DFT results

AgMnTe2 [Fd-3m] / r2SCAN+rVV10 / formation energy: -0.30 eV/atom
cobalt rhodium selenide CoRh2Se4 [Fd-3m, #227] / r2SCAN linear response / magnon bandwidth by linear response: 75 meV / Curie-Weiss temperature by linear response: -282 K / magnon speed by linear response: 37.3 km/s
ClF5 [Pnma] / r2SCAN meta-GGA / magnetic moment: 0.00 μB/atom
inverse spinel Fe2CuO4 [Imma, #74] / r2SCAN+rVV10 / density: 5.35 g/cm³ / cohesive energy: 4.94 eV/atom [observed: Fe2CuO4 (phase not stated): density 5.42 g/cm³ (X-ray density)]
RhMoO6H6 [R3, #146] / r2SCAN+U+rVV10 / magnetic moment: 0.00 μB/atom
BaHgTe [F-43m] / DFT (PBE) / volume: 43.5 Å³/atom
BiPbO2Br [Cmcm, #63] / r2SCAN+rVV10 / magnetic moment: 0.00 μB/atom
AgB5S8 [P-42m, #111] / r2SCAN meta-GGA / magnetic moment: 0.00 μB/atom
Sr2ScO3F [P4/nmm] / DD-r2SCANH with spin-orbit coupling / excess of the least direct gap over the band gap by DD-r2SCANH: 0.27 eV
CrOCl [I4/m] / r2SCAN+rVV10 / density: 3.82 g/cm³ / cohesive energy: 4.61 eV/atom [observed: CrOCl (Pmmn): density 3.5 g/cm³]
Fe2Co2RhIr3 intermetallic [R3m, #160] / r2SCAN meta-GGA / largest atomic moment: 3.31 μB / magnetisation: 1.66 T / size of the spin polarisation at Fermi level: 67 % / lead of parallel spins over the best other order: 37 meV per magnetic atom
low-temperature Ti3Na2Cl8 / r2SCAN+rVV10 / density: 2.83 g/cm³
SrCsBr2Cl [Cmcm, #63] / HSE06 hybrid DFT / computed band gap: 5.98 eV
manganese fluoride Mn2F5 [C2/m, #12] / r2SCAN+U / density: 3.64 g/cm³ / energy above competing phases: 41 meV/atom [observed: Mn2F5 (phase not stated): density 3.93 g/cm³ (powder, X-ray density from the cell, X-ray diffraction)]
barium manganese oxide BaMn2O4 [Ama2, #40] / r2SCAN+U+rVV10 / largest atomic moment: 3.22 μB / magnetisation: 0.00 T / lead of parallel spins over the best other order: -39.9 meV per magnetic atom
IrBi2 intermetallic [P-31m, #162] / r2SCAN meta-GGA / bulk modulus: 98 GPa
orthorhombic Ni2Si / DFT (PBE) / magnetic moment: 0.00 μB/atom
cobalt palladium chloride CoPd3Cl8 [R-3m, #166] / r2SCAN+U / magnetic moment: 0.00 μB/atom
erbium ruthenium silicide ErRuSi [Pnma, #62] / DFT (PBE) / volume: 17.7 Å³/atom
UCuSn intermetallic [P63/mmc, #194] / r2SCAN meta-GGA / shear modulus: 44 GPa / Young's modulus: 110 GPa
sodium terbium oxide NaTbO2 [C2, #5] / r2SCAN meta-GGA (remark: 4f moments left out) / magnetic moment: 0.00 μB/atom
VBC [Cmcm, #63] / r2SCAN meta-GGA / magnetic moment: 0.00 μB/atom
ScAuGa intermetallic [P-62m, #189] / r2SCAN meta-GGA / density: 9.48 g/cm³ / cohesive energy: 4.23 eV/atom / states at Fermi level: 0.22 per eV per atom
cubic SrCl2 / r2SCAN meta-GGA / density: 3.08 g/cm³ / energy above competing phases: -270 meV/atom / cohesive energy: 4.32 eV/atom [observed: density 3.052 g/cm³ (fluorite, 300 K, X-ray), cohesive energy 295.2 kcal/mol]